DFT results

HSE06 on r2SCAN geometries gives a Ga atom (bonded to 4 O; 3.80 Å from the defect) at an O vacancy (charge 0; the missing O was bonded to 2 Ga and 1 Zn; nearest metals Zn at 1.5 Å, Ga at 1.5 Å, Ga at 2.6 Å, In at 3.3 Å and In at 3.8 Å) in underdense amorphous InGaZnO4 of density 5.24 g/cm³ (remark: such values missed their lab check; a learned potential made the glass; includes a lasting rearrangement of the glass) a quadrupole coupling C_Q of ⁷¹Ga of 19.1 MHz.